With r2SCAN meta-GGA, we obtain for Y6BS5 in C2/m a partial DOS of Y 4d states at EF per eV and Y atom of 0.54, a partial DOS of B 2p states at EF per eV and B atom of 0.14 and a partial DOS of S 3p states at EF per eV and S atom of 0.060.